{"compound": "BaZnAl2", "space_group": "R-3m", "method": "r2SCAN+D3(BJ)-ATM", "volume [Å^3/atom]": 26}
{"compound": "Ti3Ni4", "space_group": "R-3", "method": "SOGGA", "density of states within about 0.4 eV of the Fermi energy [states/eV per atom]": 0.900}
{"compound": "Y₃FeAg (010)", "space_group": "P2₁/m, No. 11", "system": "7.6 Å film", "method": "HSE", "theoretical bandgap [eV]": 0.0}
{"compound": "Sc₃RhIn₃Sn₂ (101̄0)", "space_group": "P6̄2m, No. 189", "system": "19.0 Å film", "method": "HISS", "theoretical bandgap [eV]": 0.0}
{"compound": "NbS₂H", "space_group": "R3m, No. 160", "system": "isolated sheet, 2 layers", "method": "r²SCAN", "CBM depth below vacuum [eV]": 4.3}
{"compound": "WTe₂ (tungsten telluride)", "system": "isolated sheet", "method": "HSE", "valence band maximum below the vacuum level [eV]": 5.1}
{"compound": "Cu2ZnSnS4", "space_group": "I-4", "system": "neutral Cu vacancy (site 2 of 2), 32-atom cell, from the pure elements", "method": "r²SCAN", "E_f [eV]": 0.9}
{"compound": "CoPdSn₂ (101̄0)", "space_group": "P3̄m1, No. 164", "system": "6.8 Å film", "method": "BLYP", "density of states within about 0.2 eV of the Fermi energy [states/eV per atom]": 0.666}
{"compound": "SiC₂N₄", "space_group": "Pn3̄m, No. 224", "method": "r²SCAN", "lattice parameter a [Å]": 6.641}
{"compound": "Zr₃AuN", "space_group": "Pm3̄m, No. 221", "method": "PET-OMat-S (machine-learned potential)", "G_VRH [GPa]": 66.03, "Hill-averaged Young's modulus [GPa]": 173.9, "elastic stiffness coefficient c11 [GPa]": 266.1, "elastic stiffness coefficient c12 [GPa]": 104.1, "elastic stiffness coefficient c44 [GPa]": 57.59, "Poisson's ratio (Voigt–Reuss–Hill average)": 0.317}
{"compound": "hexagonal gallium sesquisulfide", "system": "point defect Cu_Ga (site 1 of 2), 1 in 12", "method": "HSE", "ΔE_sub [eV]": 2.2}
{"compound": "Mg2STe", "space_group": "R3m", "system": "(11-20) surface, 12.8 Å film", "method": "PBEsol+SOC", "valence band maximum below the vacuum level [eV]": 5.4}
{"compound": "TiNbAl₂", "space_group": "I4̄m2, No. 119", "system": "point defect Ge_Al (site 1 of 2), 1 in 18", "method": "HSE", "density of states within about 0.4 eV of the Fermi energy [states/eV per atom]": 0.492}
{"compound": "Zr₂NbIn", "system": "(110)-oriented film, about 12 Å thick, with Al for the outermost In", "method": "MS-B86bl", "theoretical bandgap [eV]": 0.0}
{"compound": "Ca₂La₃Sn₃", "space_group": "P6₃/mcm, No. 193", "system": "neutral point defect V_Ca, 32-atom cell", "method": "r²SCAN", "density of states within about 0.4 eV of the Fermi energy [states/eV per atom]": 0.416}
{"compound": "Y₃Cu₂Ga₉", "space_group": "C2/m, No. 12", "method": "r²SCAN", "lattice parameter a [Å]": 12.84, "unit-cell edge length b [Å]": 9.846, "lattice constant c [Å]": 4.163}
{"compound": "Rb₃AuI₂ (100)", "space_group": "I4/mmm, No. 139", "system": "5.1 Å film", "method": "HSE", "theoretical direct band gap [eV]": 3.937}
{"compound": "Y₆Ag₄AlGa", "space_group": "I4/mmm, No. 139", "method": "r²SCAN", "volumetric mass density [g/cc]": 6.220, "mean nearest-neighbour (NN) spacing [Å]": 3.122, "lattice parameter a [Å]": 5.098, "lattice constant c [Å]": 21.81, "mean Al–neighbor distance (8 nearest neighbors) [Å]": 3.117, "mean Ga–neighbor distance (8 nearest neighbors) [Å]": 3.117}
{"compound": "ordered TaW₀.₅Mo₀.₅ (110)", "space_group": "P4mm, No. 99", "system": "4.5 Å film", "method": "r²SCAN", "mean nearest-neighbour (NN) spacing [Å]": 2.597, "slab thickness between the outermost nuclei [Å]": 2.182, "shortest interatomic distance [Å]": 2.552}
{"compound": "HfSnS₄", "space_group": "C2/c, No. 15", "method": "HSE06+D3", "lattice parameter a [Å]": 12.16, "unit-cell edge length b [Å]": 7.319, "lattice constant c [Å]": 6.286, "volumetric mass density [g/cc]": 5.051, "mean nearest-neighbour (NN) spacing [Å]": 2.515, "lattice parameter β (conventional cell) [degrees]": 90.94}
{"compound": "Ba2Cu3BiO6", "space_group": "P4/mmm", "system": "(101) surface, 3.7 Å film", "method": "r2SCAN+rVV10", "surface energy [J m-2]": 1.1}
{"compound": "MoNbAs₃", "space_group": "C2/m, No. 12", "method": "MACE-MPA-0 (machine-learned potential)", "volume [Å^3/atom]": 18}
{"compound": "Cs₄RhO₄ (100)", "space_group": "I4/m, No. 87", "system": "8.6 Å film", "method": "WC", "remark": "not the ground state; doubtful: it includes the strain energy of another functional's geometry", "surface energy [J m-2]": 0.4}
{"compound": "SrAgCrSe₃", "space_group": "P2₁/m, No. 11", "method": "HSE12s", "theoretical largest energy gap near the Fermi level [eV]": 0.928, "theoretical ε(lowest unoccupied) − ε(highest occupied) [eV]": 0.928, "highest spin moment of any atom [Bohr magnetons]": 3.277}